Computed values

In experiments on Mg3P2 (Ia-3), the band gap is 1.6 eV (approximate value). trimagnesium diphosphide (P-3m1, no. 164) was studied in PW91, where its theoretical minimum direct band gap equals 1.685 eV.
Within GGA-PBEsol, Fe4PtPdNi2 (Pmm2, no. 25) (-1.5% (100) biaxial strain) is found to have an electronic density of states near the Fermi level (within about 0.2 eV) of 0.788 states/eV per atom, a degree of spin polarisation around EF of -47.31 %, a maximum site-projected spin moment of 2.809 Bohr magnetons, an elastic strain energy of 4.475 meV atom⁻¹ and a mean in-plane stress σ∥ (positive = tensile) of -3.858 GPa.
Cu6AuSn (P4/mmm, no. 123) was studied in GGA-PBE, where its electronic density of states near the Fermi level (within about 0.2 eV) equals 0.328 states/eV per atom.
Within rev-vdW-DF2, TaNbN2 (Pmm2, no. 25) (remark: doubtful: it includes the strain energy of another functional's geometry) is found to have a ΔE relative to the P-6m2 ordered structure (25% unlike pairs) of -1.819 meV atom⁻¹.